Calculated properties

Compound & Space group & Case & Theory & Remark & Calculated band gap [eV] & experimental value \\
\hline
Ba$_{4}$In$_{2}$Se$_{5}$Te$_{2}$ & P4/mbm, No. 127 & - & evGW0 & - & 3.3 & - \\
F$_{4}$Na$_{2}$Pd & P2$_{1}$/c, No. 14 & - & r²SCAN+rVV10 & - & 1.7 & - \\
indium(III) fluoride & R$\bar{3}$c, No. 167 & - & evGW0 & - & 9.1 & band gap 8.2 eV \\
Ag2ZnGeTe3S & Cm & - & HSE06+D3 & - & 0.6 & - \\
FeLi$_{24}$Nb$_{7}$O$_{28}$ & P1, No. 1 & - & HSE & - & 1.5 & - \\
LaB2O4Cl & P-1 & - & r²SCAN & - & 5.0 & - \\
TlAlF4 & P4/mbm & - & HSE & - & 5.4 & - \\
Fe$_{7}$Li$_{5}$O$_{12}$ & C2, No. 5 & - & HSE & - & 1.5 & - \\
Ag$_{3}$Ga$_{2}$InSe$_{6}$ & I$\bar{4}$, No. 82 & - & HSE & - & 1.3 & - \\
Er$_{2}$O$_{6}$W & P2/c, No. 13 & - & HSE & 4f levels left out & 4.8 & - \\
CsLi$_{2}$PSe$_{4}$ & I$\bar{4}$2m, No. 121 & - & DD-r²SCANH with spin-orbit coupling & - & 3.2 & - \\
MgGaO(BO3) & Pnma & - & HSE & - & 5.3 & - \\
KTlCO3 & P-3m1 & - & HSE & - & 3.2 & - \\
Mg$_{3}$S$_{4}$Zn & Pm$\bar{3}$m, No. 221 & - & HSE & - & 1.2 & - \\
LiNbO3-type LiO$_{3}$U & - & - & HSE & - & 3.7 & - \\
NP$_{3}$Sr$_{6}$ & R$\bar{3}$, No. 148 & - & an optimally tuned hybrid with spin-orbit coupling & - & 1.8 & - \\
Ag$_{2}$CdS$_{3}$SeSn & Pc, No. 7 & - & HSE & - & 1.5 & - \\
zinc-blende AlP & F-43m & - & evGW0 & - & 2.7 & band gap 2.43 eV \\
Hf$_{2}$MoO$_{6}$ & P$\bar{1}$, No. 2 & - & HSE & - & 1.8 & - \\
stannite CuGaS$_{4}$Zn$_{2}$ & - & - & an optimally tuned hybrid with spin-orbit coupling & - & 3.1 & - \\
CuGaGeS4 & I-4 & - & HSE & - & 2.9 & - \\
BiLaO$_{3}$ & R3c, No. 161 & - & B3LYP & - & 4.9 & - \\
CuAu-I AlAs$_{2}$In & - & - & HSE & - & 1.5 & - \\
CoHfPb & F$\bar{4}$3m, No. 216 & spin polarization neglected & r²SCAN & - & 0.0 & - \\